Computed values

Task: estimate the DFT-PBEsol result for Zr3Cu in P4/mmm.
Answer: lowest optical phonon at the zone centre (negative if imaginary) 105.2 cm⁻¹, resistivity from phonons at 300 K (in the basal plane) 36.47 μΩ cm, resistivity from phonons at 300 K (along c) 54.58 μΩ cm, electron-phonon coupling constant λ 0.488 and electrons' mean free path at 300 K 3.878 nm

Q: What does DFT (r2SCAN) give for MgRh5 in P-62m (+2% biaxial strain in (0001), no Poisson relaxation)?
A: The lowest optical phonon at the zone centre (negative if imaginary) is 107.4 cm⁻¹.

Q: What does BEEF-vdW give for ZrPt3S8 in P-3m1 (remark: doubtful: it relaxed to a cell whose proportions differ from the given one's by over 8%)?
A: The lowest optical phonon at the zone centre (negative if imaginary) is -114.1 cm⁻¹.

Q: What does r2SCAN+D3(BJ)-ATM give for AlGaSe5 in I-4 (at 0.5 GPa)?
A: The lowest optical phonon at the zone centre (negative if imaginary) is 93.60 cm⁻¹, the mean electronic relative permittivity is 9.199, the long-wavelength refractive index (mean over directions) is 3.033 and the birefringence (extraordinary less ordinary index) is -0.687.

Task: estimate the DFT-PBEsol result for BaSrGe in F-43m.
Answer: lowest optical phonon at the zone centre (negative if imaginary) 95.83 cm⁻¹

Task: estimate the PET-OMat-S (machine-learned potential) result for CsVS2 in C2/c.
Answer: lowest optical phonon at the zone centre (negative if imaginary) 37.38 cm⁻¹

Q: What does DFT-PBEsol give for Mg4BiPN6 in Cm?
A: The lowest optical phonon at the zone centre (negative if imaginary) is 143.4 cm⁻¹, the mean electronic relative permittivity is 5.777 and the long-wavelength refractive index (mean over directions) is 2.404.

Q: What does DFT-PBEsol give for RbGaSbH in P3m1?
A: The lowest optical phonon at the zone centre (negative if imaginary) is 72.79 cm⁻¹.